[PBEsol ΔSCF on r2SCAN+rVV10 geometries] bare Cu(111), surface Cu atom (bonded to H and 9 Cu; level with the adsorbate-free surface's top heavy atom; one of 2 alike) beside the adsorbed product of the step SiH4 → SiH3* + H*, coverage 1.14 per nm² (remark: its lab check passed, but had no case like this; the product may have lower forms): Cu 2p3/2 core-level binding energy (CLBE, Fermi-level reference, aligned to one measured peak) = 932.74 eV, ΔE_B(Cu 2p3/2) relative to the substrate line = -0.07 eV